First-principles data

We ran HSE06 on r²SCAN geometries on the two-layer Shockley-type stacking fault with the Zhdanov sequence (6,2) on (0001) in hexagonal silicon carbide (SiC) (#186) (4H polytype, Zhdanov numbers counted towards the Si face) and found that its step in an electron's potential energy across the fault (going towards the cation face) is -0.260 eV. When the gas-phase electron-impact dissociative ionization e + IrFCl → IrCl⁺ + F + 2e is calculated with CCSD(T)//ωB97X-D3(BJ) (remark: not checked against measurements), the thermochemical threshold energy at 0 K is 13.72 eV. We ran LAK on hexagonal PbTa3S6 (#193) (r2SCAN structure) and found that its product ρλ of resistivity and mean free path (constant mean free path, along a) is 26.8 ×10⁻¹⁶ Ω m², its product ρλ of resistivity and mean free path (constant mean free path, along c) is 423 ×10⁻¹⁶ Ω m² and its product ρλ of resistivity and mean free path (constant mean free path, from the conductivity's mean over directions) is 38.9 ×10⁻¹⁶ Ω m². When gaseous Ge(SiH3)3 (name: tris(silyl)germanium) is calculated with ωB97X-D3(BJ), the Ge-Si distance (center to ligand) is 2.350 Å and the Si-Ge-Si angle is 115 degrees.